Simulation summary

With HSE06 hybrid DFT, we obtain for Li_Ga in wurtzite GaN (charge -1, spin 1/2, about C3v symmetry, nucleus: Ga with 4 N at 1.95 to 1.96 Å, 2.97 Å from the atom with the most spin) a ⁶⁹Ga quadrupole coupling constant of 2.33 MHz, an asymmetry parameter of the electric-field-gradient (EFG) tensor of 0.00, a net spin within the atom's Voronoi cell of -0.003 electrons, a p contribution to the site's PAW-sphere spin magnetisation of -0.002 electrons and a d contribution to the site's PAW-sphere spin magnetisation of -0.001 electrons.